Calculations on a (11-20)-oriented ScY3C2Se2 surface (P3m1) (3.7 Å film) with DFT (r2SCAN) yield an electron affinity of 2.19 eV.
With optB88-vdW, we obtain for a (10-11)-oriented Mn2SrF6 surface (P-31m) (7.0 Å film) an electron affinity of 2.26 eV.
Calculations on a sheet of Sn2PtS6 (C2/m) (1 layer) with r2SCAN+D3(BJ)+SOC yield an electron affinity of 4.85 eV.
Calculations on a (10-10)-oriented ZnK4Sb2 surface (R-3m) (5.1 Å film) with DFT (r2SCAN) yield an electron affinity of 1.32 eV.
With DFT-PBEsol, we obtain for a (001)-oriented SnS surface (P4/nmm) (11.5 Å film) an electron affinity of 3.45 eV. Experiment gives SnS (Pnma) an electron affinity of 3.65 eV (single crystal, 300 K, XPS and IPES).
Calculations on the (100) surface of BaMoO4 (P21/m) (13.8 Å film) with DFT (r2SCAN) yield an electron affinity of 1.78 eV.
With HISS, we obtain for a (11-20)-oriented VBaF6 surface (R-3m) (3.7 Å film) an electron affinity of 4.53 eV.
Calculations on a (11-20)-oriented CuLaS2 surface (P3m1) (10.1 Å film) with HSE12 yield an electron affinity of 2.05 eV.
Calculations on a vanadium-on-Mo substitution (site 3 of 3) in a sheet of Mo3W2S2Se8 (1 in 6) with hybrid DFT (HSE06) (remark: doubtful) yield an electron affinity of 5.37 eV.
Calculations on a (100)-oriented GeO2 surface (Pnma) (7.2 Å film) with revTPSS yield an electron affinity of 3.97 eV.
With DFT (r2SCAN), we obtain for a (110)-oriented M-TaYO4 surface (C2/c) (14.2 Å film) an electron affinity of 1.03 eV.
With DFT-PBEsol, we obtain for a (001)-oriented BiLuO4 surface (P21/c) (7.6 Å film) an electron affinity of 5.88 eV.
Calculations on a (11-20)-oriented BiBaK surface (P63/mmc) (12.1 Å film) with HSE12s yield an electron affinity of 2.43 eV.
Calculations on a (11-20)-oriented Ba3Se2Po surface (P-3m1) (9.5 Å film) with hybrid DFT (HSE06) yield an electron affinity of 1.91 eV.
With DFT-PBEsol, we obtain for a (100)-oriented CsSbF4 surface (C2) (3.8 Å film) an electron affinity of 2.48 eV.
Calculations on a (010)-oriented Au2BaGeTe4 surface (I222) (7.9 Å film) with PBEsol+D3(BJ) yield an electron affinity of 4.17 eV.
Calculations on a (111)-oriented Ra2Si surface (Fm-3m) (9.3 Å film) with DFT (r2SCAN) yield an electron affinity of 1.95 eV.
With DFT-PBEsol, we obtain for a (11-20)-oriented InBaLiCl6 surface (P312) (9.9 Å film) an electron affinity of 4.15 eV.
Calculations on a (10-10)-oriented MgSr2S3 surface (P-3m1) (14.0 Å film) with DFT (LDA) yield an electron affinity of 2.78 eV.
Calculations on the (11-20) surface of BaIrPdO6 (P312) (7.8 Å film) with hybrid DFT (HSE06) (remark: doubtful: the run may have ended in a false, metastable or unconverged electronic or spin state) yield an electron affinity of 5.14 eV.
Calculations on a (110)-oriented slab of TiSrF6 (about 9 Å thick (on the ordered crystal's own axes), with H for the outermost F) with hybrid DFT (HSE06) yield an electron affinity of 4.61 eV.
Calculations on the (010) surface of In2GaP2As (Cm) (10.2 Å film) with hybrid DFT (HSE06) yield an electron affinity of 3.89 eV.
Calculations on a (11-20)-oriented slab of ScRbS2 (about 10 Å thick, with Cs for the outermost Rb) with TASK yield an electron affinity of 1.42 eV.
With rVV10, we obtain for a 2D sheet of Pt2ZrS2Se4 (Cm) (1 layer) (remark: doubtful) an electron affinity of 5.00 eV.
Calculations on the (110) surface of PbSe2 (Pa-3) (10.1 Å film) with TM yield an electron affinity of 3.28 eV.
With r2SCAN+D4, we obtain for a (110)-oriented Rb2TeO2F4 surface (C2/m) (5.2 Å film) an electron affinity of 1.64 eV.
Calculations on a (010)-oriented Cs2Ge3Te5 surface (C2/m) (4.3 Å film) with r2SCAN+rVV10 yield an electron affinity of 3.63 eV.
Calculations on a (11-20)-oriented GaInP2 surface (R-3m) (9.9 Å film) with DFT (LDA) yield an electron affinity of 4.39 eV.
With DFT (LDA), we obtain for a sheet of Hf2SSe3 an electron affinity of 5.30 eV.
Calculations on a (100)-oriented Pb2CsF5 surface (I4/mmm) (11.8 Å film) with DFT (r2SCAN) (remark: doubtful: the cell's symmetry or starting geometry may have kept it from a lower structure) yield an electron affinity of 1.39 eV.
Calculations on a (110)-oriented PdSrTe surface (I41md) (18.8 Å film) with r2SCAN+rVV10 yield an electron affinity of 3.22 eV.
Calculations on the (11-20) surface of SrSnO3 (R-3c) (8.6 Å film) with HISS yield an electron affinity of 3.92 eV.